Simulation summary

Within DFT-r2SCAN, CoNi [R-3m] is found to have a volume per atom of 10.6 Å³/atom.
The (0001) surface of Ti2TaPbC2 [P63/mmc] was studied in DFT-r2SCAN, where its work function Φ equals 4.63 eV.
Within DFT-r2SCAN, TiV2C2 [Fddd] is found to have a bulk modulus K of 210 GPa.
Ti8N7 [C2/m] was studied in DFT-r2SCAN, where its bulk modulus K equals 258 GPa.
Ra2PdHO2 [Immm] was studied in r²SCAN+rVV10, where its volume per atom equals 18.2 Å³/atom.
Within DFT-r2SCAN, the (011) surface of K2(NO2)(NO3) [Pmc21] (remark: may be polar) is found to have a surface energy of 0.22 J/m².
Cs6Ta5NbBrF35 [P1] was studied in DFT-HSE06, where its calculated band-gap energy (incl. SOC) equals 4.38 eV.
Within DFT-r2SCAN, the (001) surface of Sc6GeN5 [P4mm] is found to have a surface energy of 0.32 J/m².
Hg2PdSb2F18 [P-3] was studied in r²SCAN+rVV10, where its modulus of rigidity equals 10 GPa and its Young's modulus E equals 26 GPa.
Within r²SCAN+U, Sr2VO4 [I4/mmm] is found to have a bulk modulus K of 135 GPa.
Ce7Y2Pt2Pa2O24 [Immm] was studied in DFT-r2SCAN, where its heat of formation equals -3.43 eV atom⁻¹.
Within DFT-r2SCAN, Cu2SiSe3 [Cmc21] is found to have a mass density of 5.25 g/cm^3, a formation energy with respect to competing phases of 22 meV atom⁻¹ and a cohesive energy Ec of 3.69 eV atom⁻¹. In the lab, Cu2SiSe3 (β, monoclinic, Cc) shows a density of 5.237 g/cm³ (X-ray density).
Sc3NbN4 [P63/mmc] was studied in DFT-r2SCAN, where its calculated bandgap equals 0.00 eV.
CoB [I41/amd] was studied in DFT-r2SCAN, where its calculated bandgap equals 0.00 eV. As measured, CoB (Pnma) has a band gap of 0 eV (a metal, no gap).
Within DFT-r2SCAN, the (111) surface of MoGaAl [Cmcm] is found to have a surface energy of 2.16 J/m².
Within DFT-r2SCAN, Sc2HfNi4Ge2Si2 [Immm] is found to have a mass density of 7.43 g/cm^3, a formation energy with respect to competing phases of 12 meV atom⁻¹, a cohesive energy Ec of 5.38 eV atom⁻¹ and a density of states at the Fermi energy of 0.54 per eV per atom.
Within DFT-HSE06, NaBiSiO5 [Pnma] is found to have a calculated minimum direct band gap of 2.09 eV.
The (221) surface of Mn2Ni3Ga [C2/m] was studied in DFT-r2SCAN, where its surface energy equals 1.75 J/m².
Within DFT-r2SCAN, a dilute As solute in FeSi [Pm-3m] is found to have an enthalpy of solution of As of 2.12 eV, an enthalpy of solution of As at saturation of 2.25 eV, a volume change per As solute atom of 5.7 Å^3 and an enthalpy of solution at saturation relative to that from the pure element of 0.12 eV.
KGe5P7 [P2/m] was studied in an optimally tuned hybrid with spin-orbit coupling, where its calculated bandgap equals 0.85 eV.
Within DFT-HSE06, Ag2MgSn2Cl8 [Pnn2] (carriers: holes) is found to have a minimum effective mass of holes over all directions at the HSE06 level of 0.48 m_e, a largest eigenvalue of the HSE06 hole effective mass tensor of 2.65 m_e, an assured hole density-of-states effective mass (HSE06) of 0.81 m_e, a valence-band Nv*K* at the HSE06 level of 1.3, an assured hole Fermi surface complexity factor (HSE06) of 1.3 and a smallest HSE06 direct gap between the top two valence bands near the band edge of 0.05 eV.
Within DFT-r2SCAN, Nb9B2N8 [P-6m2] is found to have a volume per atom of 10.6 Å³/atom.
Sr2Si5N8 [Pmn21] was studied in DFT-r2SCAN, where its mass density equals 3.91 g/cm^3, its formation energy with respect to competing phases equals -48 meV atom⁻¹ and its cohesive energy Ec equals 5.73 eV atom⁻¹.
Within DFT-r2SCAN, ZrPt2Cu [Pmmn] is found to have a volume per atom of 15.7 Å³/atom.